{"compound": "the reaction SiHCl* → SiCl* + H* on Si-terminated tetragonal MoSi2(112)", "method": "harmonic transition-state theory on r²SCAN+rVV10//rev-vdW-DF2", "remark": "the same calculation in rev-vdW-DF2 missed its lab check on barriers; the barrier may be too low, as DFT didn't follow the whole path", "lg(k_fwd/s⁻¹) at 200 °C": 5.9, "lg(k_fwd/s⁻¹) at 300 °C": 7.2, "lg(k_fwd/s⁻¹) at 400 °C": 8.0}
{"compound": "Si dangling bond back-bonded to three Si atoms near the HfSiO₄/Si(001) interface", "system": "0.5 Å into the Si from interface 2, the lower (001) face of Si against HfSiO4, total charge +1, reaction: Si-H + H in a bond of the channel → bare Si + H2", "method": "HISS", "remark": "one path at one site in one model; the H2 is bound to the site; the same calculation in HSE06 missed its lab check", "IS energy vs. isolated DB⁰ + H₂(g) + h⁺ at the Si VBM [eV]": -0.61, "TS energy vs. isolated DB⁰ + H₂(g) + h⁺ at the Si VBM [eV]": 0.27, "E_FS relative to isolated DB⁰ + H₂(g) + h⁺ at the Si VBM [eV]": -0.35}
{"compound": "Ir₂YSi₂", "space_group": "I4/mmm, tetragonal", "system": "r2SCAN structure", "method": "LAK", "ρλ along the a axis at constant λ [×10⁻¹⁶ Ω m²]": 21.5, "c-axis ρ₀λ figure of merit in the constant-mean-free-path approximation [×10⁻¹⁶ Ω m²]": 12.3, "resistivity × mean free path (constant MFP, based on direction-averaged conductivity) [×10⁻¹⁶ Ω m²]": 17.2}
{"compound": "TiBr2", "space_group": "P-3m1", "method": "rev-vdW-DF2", "remark": "not checked against measurements; has imaginary modes; open d shells are described poorly without a U", "Gibbs formation energy at 200 °C under 1 bar Br₂, from solid Ti, harmonic phonons [eV per atom]": -1.006, "Gibbs formation energy at 300 °C under 1 bar Br₂, from solid Ti, harmonic phonons [eV per atom]": -0.951, "Gibbs formation energy at 400 °C under 1 bar Br₂, from solid Ti, harmonic phonons [eV per atom]": -0.897}
{"compound": "breakdown of CH₃C(CH₂)(CH₃)NH₂ already adsorbed on N/Ti-terminated TiN(100) into CH₃C(CH₂)CH₃* and NH₂*", "method": "r²SCAN+rVV10//rev-vdW-DF2", "remark": "not checked against measurements", "Δ_rE for separately adsorbed species [eV]": 0.15}
{"compound": "the reaction CHCHO* + O* → CHCO* + OH* on Mo(111)", "method": "r²SCAN+rVV10//rev-vdW-DF2", "remark": "not checked against measurements", "Δ_rE for separately adsorbed species [eV]": 0.03}
{"compound": "ZnInGaO₄ (IGZO)", "space_group": "R3m, rhombohedral", "system": "Ga-site Co (Co_Ga), ordered model, neutral, 2 unpaired electrons", "method": "r²SCAN", "on-site spring constant k_min of cobalt in the most compliant direction [eV/Å²]": 18.5, "on-site force constant of Co along the intermediate principal axis [eV/Å²]": 18.5, "Co self-force constant along the stiffest principal axis [eV/Å²]": 24.5}
{"compound": "polar orthorhombic (Pca21) Hf0.5Zr0.5O2 with La on 6.25% of the cation sites, Al on 6.25% of the cation sites and compensating vacancies on 3.12% of the O sites", "system": "stress-free, one quasi-random Hf14Zr14La2Al2O62 cell", "method": "HSE", "remark": "not checked against measurements; the polar phase is strongly distorted", "bulk modulus (Voigt–Reuss–Hill average) [GPa]": 175, "Hill average of the shear modulus, μ_H [GPa]": 73}